First-principles data

An Al-for-Si substitution (Al_Si) in YPt2Si in Pnma, orthorhombic (1 in 8) was studied in DFT (r2SCAN), where its ΔE_sub equals -0.11 eV.
Within BLYP, a P-for-Bi substitution (P_Bi) in NiBiTe in P3m1, trigonal (1 in 9) (remark: doubtful: it includes the strain energy of another functional's geometry) is found to have a ΔE_sub of 0.10 eV.
A Ni-for-Mn substitution (Ni_Mn) in V3MnGa2C2 in P3m1, trigonal (1 in 4) was studied in SevenNet-0 (machine-learned potential), where its ΔE_sub equals 0.17 eV.
A Sn-for-Ge substitution (Sn_Ge) in strontium orthogermanate in P21/c, monoclinic (1 in 4) was studied in TM (remark: doubtful: it includes the strain energy of another functional's geometry), where its ΔE_sub equals 1.73 eV.
A Zn-for-Ca substitution (Zn_Ca) in orthorhombic calcium titanate in Pnma, orthorhombic (1 in 8) was studied in DFT (PBEsol), where its ΔE_sub equals 4.36 eV.
Within DFT (r2SCAN), Al substituting for Sn (site 3 of 3) in Sn3Ge5 in Cm (1 in 12) is found to have a ΔE_sub of -0.06 eV.
Within DFT (r2SCAN), Ir substituting for Ag in φ-AgIn2 in I4/mcm (1 in 8) is found to have a ΔE_sub of -0.59 eV.
Within PET-OMat-S (machine-learned potential), a Pd substitutional (Pd_Ti) in alpha-titanium in P63/mmc, hexagonal (1 in 36) is found to have a ΔE_sub of -0.85 eV.
Within DFT (PBEsol), a Ga-for-B substitution (Ga_B) in In2AlBSb4 in Pmm2, orthorhombic (1 in 4) is found to have a ΔE_sub of -2.04 eV.
Within r2SCAN+rVV10, a Co-for-Cd substitution (Co_Cd) in cadmium indate in I41/amd, tetragonal (1 in 4) is found to have a ΔE_sub of 0.85 eV.
A Mo-for-Fe substitution (Mo_Fe) in FeAl3Si2 in Pbcn, orthorhombic (1 in 4) was studied in DFT (r2SCAN), where its ΔE_sub equals 0.83 eV.
Within DFT (PBEsol), Pb substituting for Ag in YAgAl4Ge2 in R-3m (1 in 4) is found to have a ΔE_sub of 2.46 eV.
A Hg-for-Al substitution (Hg_Al) (next to 1 In and 3 Se) in InGa2AlSe4 in P3m1, trigonal (1 in 6) was studied in SevenNet-0+D3(BJ) (machine-learned potential), where its ΔE_sub equals 1.08 eV.
Within r2SCAN+rVV10, Pt substituting for Ir in Ti2CrIr in P4/mmm (1 in 8) (remark: doubtful: the cells may be in different spin or electronic states, so their differences needn't come from the stated change) is found to have a ΔE_sub of -0.94 eV.
Within DFT (r2SCAN), a Zr-for-Nb substitution (Zr_Nb) in TaNbMoP3 in Amm2, orthorhombic (1 in 5) is found to have a ΔE_sub of -0.38 eV.
Si substituting for Ga (site 1 of 3) in In2Ga5Sb7 in I-4m2 (1 in 10) was studied in SOGGA (remark: doubtful), where its ΔE_sub equals 1.09 eV.
Within DFT (r2SCAN), a N-for-O substitution (N_O) (site 3 of 4) in ordered Mg0.5Zn0.5O in Cmmm, orthorhombic (1 in 12) is found to have a ΔE_sub of 5.06 eV.
A Zr-for-In substitution (Zr_In) in Bi2Te3-type indium(III) telluride (1 in 14) was studied in vdW-DF3-opt1 (remark: doubtful: it includes the strain energy of another functional's geometry), where its ΔE_sub equals -1.37 eV.
Within rVV10, Sb substituting for Po in Pb2Bi2S3Po2 in P-3m1 (1 in 8) (remark: doubtful) is found to have a ΔE_sub of 0.85 eV.
Within DFT (PBEsol), a Ga-for-Pt substitution (Ga_Pt) in Pt2In3 in P-3m1, trigonal (1 in 12) (remark: doubtful) is found to have a ΔE_sub of 1.82 eV.
P substituting for Se (6-fold site) in Ba3MgY3Se8 in R-3m (1 in 16) was studied in PET-MAD-S 1.6 (machine-learned potential), where its ΔE_sub equals 0.54 eV.
A Sb-for-Ir substitution (Sb_Ir) in ZnIrF6 in R-3, rhombohedral (1 in 4) was studied in r2SCAN+rVV10 (remark: doubtful: it includes the strain energy of another functional's geometry), where its ΔE_sub equals -4.12 eV.
Within DFT (LDA), a Rh-for-Si substitution (Rh_Si) in CdI2-type silicon disulfide (1 in 9) (remark: doubtful: it includes the strain energy of another functional's geometry) is found to have a ΔE_sub of 0.31 eV.
Within DFT (LDA), a Hf-for-Ca substitution (Hf_Ca) (next to 3 Ir and 10 Sn) in Ca2RuIrSn4 in Amm2, orthorhombic (1 in 8) (remark: doubtful: it includes the strain energy of another functional's geometry) is found to have a ΔE_sub of 1.11 eV.